DFT-LDA gives an ultrathin sheet of SnHfSe$_{4}$ (remark: doubtful: it includes the strain energy of another functional's geometry) a mixing enthalpy ΔH$_{mix}$ with respect to SnSe$_{2}$ and HfSe$_{2}$ in the same 2D structure of 58.35 meV/atom.